DFT results

Ca2La2Ru in P4/mmm / DFT (r2SCAN) (remark: doubtful) / Drude ħω_p (c-axis component) 2.440 eV / bulk resistivity × MFP, c direction 34.23 10⁻¹⁶ Ω m²
SrLaAu2Sb2 in P-3m1 / DFT (r2SCAN) (remark: doubtful) / Drude ħω_p (c-axis component) 1.186 eV / bulk resistivity × MFP, c direction 112.2 10⁻¹⁶ Ω m²
Y2Ru3Ni in R-3m / DFT-PBEsol (remark: doubtful: two programs disagree under PBEsol) / Drude ħω_p (c-axis component) 1.557 eV / bulk resistivity × MFP, c direction 76.78 10⁻¹⁶ Ω m²
TiCuAl in P4/nmm / DFT (r2SCAN) (remark: doubtful) / Drude ħω_p (c-axis component) 3.509 eV
HfScCu in P4/nmm / DFT-PBEsol (remark: doubtful) / Drude ħω_p (c-axis component) 2.781 eV
VAu3 in I4/mmm / DFT (r2SCAN) (remark: not the ground state) / Drude ħω_p (c-axis component) 4.335 eV / directionally averaged resistivity–mean free path product 12.96 10⁻¹⁶ Ω m² / resistivity–mean free path product in the basal plane 11.86 10⁻¹⁶ Ω m² / bulk resistivity × MFP, c direction 15.91 10⁻¹⁶ Ω m²
Sr2Zn3 in P-3m1 / DFT-PBEsol (remark: doubtful) / Drude ħω_p (c-axis component) 3.249 eV
BaSrCuGa in R3m / DFT (r2SCAN) (remark: doubtful) / Drude ħω_p (c-axis component) 0.902 eV / bulk resistivity × MFP, c direction 101.4 10⁻¹⁶ Ω m²
NbCu in P4/mmm / DFT-PBEsol / Drude ħω_p (c-axis component) 5.454 eV / directionally averaged resistivity–mean free path product 5.707 10⁻¹⁶ Ω m² / resistivity–mean free path product in the basal plane 4.571 10⁻¹⁶ Ω m² / bulk resistivity × MFP, c direction 11.35 10⁻¹⁶ Ω m² / νH 0.350 / polycrystalline longitudinal elastic wave velocity vl 5.405 km/s
ZrAu2Zn in P4/mmm / DFT (r2SCAN) (remark: doubtful) / Drude ħω_p (c-axis component) 5.186 eV
BaLaCu2Sb2 in P-3m1 / DFT-PBEsol (remark: doubtful: two programs disagree under PBEsol) / Drude ħω_p (c-axis component) 0.766 eV
ZrNbSe4 in I-4m2, -1.5% uniaxial strain along [001], other dimensions held / DFT (r2SCAN) (remark: doubtful) / Drude ħω_p (c-axis component) 1.787 eV
YZr2Cu in P4mm / DFT (r2SCAN) (remark: doubtful) / Drude ħω_p (c-axis component) 2.046 eV
TiAu2Zn in P4/mmm / DFT-PBEsol (remark: doubtful) / Drude ħω_p (c-axis component) 5.258 eV
Ba2NiZnAs2 in P-6m2 / DFT (r2SCAN) (remark: doubtful) / Drude ħω_p (c-axis component) 1.561 eV
Hf2CSe in R-3m / DFT-PBEsol (remark: doubtful) / Drude ħω_p (c-axis component) 1.153 eV / directionally averaged resistivity–mean free path product 30.26 10⁻¹⁶ Ω m² / bulk resistivity × MFP, c direction 111.7 10⁻¹⁶ Ω m²
BaPd2Si in R-3m, same cell size and shape as BaPd2Ga / DFT-PBEsol (remark: doubtful) / Drude ħω_p (c-axis component) 1.808 eV
Ta2CuAl in I4/mmm / DFT (r2SCAN) (remark: doubtful) / Drude ħω_p (c-axis component) 3.078 eV
Ca2YCu3 in P4/mmm, on the lattice of Ca2YZn3 / DFT-PBEsol (remark: doubtful) / Drude ħω_p (c-axis component) 3.829 eV
HfTiNbPd in P4mm / DFT-PBEsol (remark: doubtful) / Drude ħω_p (c-axis component) 4.042 eV / bulk resistivity × MFP, c direction 14.93 10⁻¹⁶ Ω m²
SrAu2Al2 in I4/mmm / DFT-PBEsol (remark: doubtful) / Drude ħω_p (c-axis component) 4.655 eV
Hf2NbRu2Cu in P4mm / DFT-PBEsol (remark: doubtful) / Drude ħω_p (c-axis component) 2.150 eV / bulk resistivity × MFP, c direction 53.48 10⁻¹⁶ Ω m²
BaScZn2Ge2 in P-3m1 / DFT-PBEsol (remark: doubtful) / Drude ħω_p (c-axis component) 2.189 eV / bulk resistivity × MFP, c direction 41.90 10⁻¹⁶ Ω m²
TaHfW3 in I4mm, same cell size and shape as TaNbW3 / DFT-PBEsol (remark: doubtful) / Drude ħω_p (c-axis component) 5.835 eV